Calculated properties

At the r²SCAN+rVV10 level, Bi(0001) deposited on BeO(11−20) shows an interface distance d_int of 3.14 angstrom.
According to r²SCAN+rVV10, Sb(0001) deposited on NaF(001) has an interface distance d_int of 3.26 angstrom.
According to r²SCAN+rVV10, Cd(0001) deposited on β-gallia-structured Al2O3(100) has an interface distance d_int of 3.13 angstrom.
At the r²SCAN+rVV10 level, In(101) deposited on LaOBr(001) shows an interface distance d_int of 3.45 angstrom.
At the r²SCAN+rVV10 level, the TiN(110)/monolayer SnSe junction (remark: the sheet didn't stay whole) shows a vertical distance between the monolayer and the surface of 2.179 angstrom.
At the r²SCAN+rVV10 level, In(101) deposited on K-terminated KMgF3(001) shows an interface distance d_int of 3.08 angstrom.
At the r²SCAN+rVV10 level, Rh(111) deposited on Sr-terminated SrVO3(001) shows an interface distance d_int of 3.03 angstrom.
At the r²SCAN+rVV10 level, Ag(001) deposited on quartz-structured SiO2(0001) shows an interface distance d_int of 2.98 angstrom.
At the r²SCAN+rVV10 level, Sb(0001) on TeO2(101) (paratellurite structure) shows an interface distance d_int of 2.91 angstrom.
At the r²SCAN+rVV10 level, the Mo(111)/monolayer GeSe junction (remark: the sheet didn't stay whole) shows a vertical distance between the monolayer and the surface of 1.077 angstrom.
According to r²SCAN+rVV10, Bi(0001) on ZrO2-ended BaZrO3(001) (cubic perovskite structure) has an interface distance d_int of 3.14 angstrom.